the Be4 O7 Te1 (110) surface (space group F-43m, #216) was studied in the study of adsorption in HSE06+D4 (starting from r2SCAN's structures), where its adsorption energy E_ads of H2O calculated using HSE06 with the D4 dispersion correction equals -1.57 eV.